PdAuAl4 [R-3m] / DFT-PBE / density of states within about 0.2 eV of the Fermi level 0.344 states/eV per atom
yttrium hexaboride [Pm-3m], Hf substitutional on Y (Hf_Y), 1-in-8 replacement / MACE-MPA-0 (machine-learned potential) / substitution energy 2.4 eV